DFT (PBEsol) gives a V_C× center (site 1 of 6) in SnSi₅C₆ (#156) (supercell of 48 atoms) an average outward displacement of the defect's nearest neighbors of 0.168 angstrom and a largest atomic shift in the host crystal of 0.256 angstrom.
DFT (PBEsol) gives a V_Zr× center in tetragonal ZrO₂ (-1.2% biaxial strain in the (001) plane, 24-atom supercell) an average outward displacement of the defect's nearest neighbors of 0.048 angstrom and a largest atomic shift in the host crystal of 0.275 angstrom.
DFT (PBE) gives a Nb_Li× center in NaLiNb₂O₆ (#146) (supercell of 40 atoms) an average outward displacement of the defect's nearest neighbors of -0.105 angstrom and a largest atomic shift in the host crystal of 0.255 angstrom.
DFT (PBE) gives a V_S× center (next to 1 Cd and 3 Zn) in MgCdZn₂S₄ (#156) (supercell of 32 atoms) an average outward displacement of the defect's nearest neighbors of -0.097 angstrom and a largest atomic shift in the host crystal of 0.857 angstrom.
DFT (PBE) predicts that a neutral Hg vacancy in CdHgSSe (R3m) (28-atom cell) has an average outward displacement of the defect's nearest neighbors of -0.232 angstrom and a largest atomic shift in the host crystal of 0.292 angstrom.
DFT (PBEsol) predicts that a Cd_Te× center in PbCdTe₂ (#166) (supercell of 28 atoms) has an average outward displacement of the defect's nearest neighbors of 0.043 angstrom and a largest atomic shift in the host crystal of 0.132 angstrom.
DFT (r2SCAN) gives a V_F× center in cubic perovskite LiBaF₃ (supercell of 40 atoms) an average outward displacement of the defect's nearest neighbors of 0.068 angstrom and a largest atomic shift in the host crystal of 0.068 angstrom.
DFT (PBEsol) gives a neutral Sn-on-Ge antisite (site 1 of 2) in SnGe3O8 (Cmmm) (24-atom cell) an average outward displacement of the defect's nearest neighbors of 0.099 angstrom and a largest atomic shift in the host crystal of 0.123 angstrom.
DFT (PBE) gives a V_Si× center (site 9 of 10) in GeCSi₁₀ (#1) (supercell of 36 atoms) an average outward displacement of the defect's nearest neighbors of -0.279 angstrom and a largest atomic shift in the host crystal of 0.575 angstrom.
DFT (PBEsol) gives a V_Cu× center in PtNiCuAl₃ (#139) (supercell of 24 atoms) an average outward displacement of the defect's nearest neighbors of -0.037 angstrom and a largest atomic shift in the host crystal of 0.086 angstrom.
DFT (PBEsol) gives a V_F× center in BaPbF₆ (#166) (+1.6% biaxial strain in the (0001) plane, 24-atom supercell) an average outward displacement of the defect's nearest neighbors of -0.022 angstrom and a largest atomic shift in the host crystal of 0.358 angstrom.
DFT (PBEsol) predicts that a Nb_Hf× center in HfNb₂CN₂ (#164) (supercell of 24 atoms) has an average outward displacement of the defect's nearest neighbors of 0.034 angstrom and a largest atomic shift in the host crystal of 0.082 angstrom.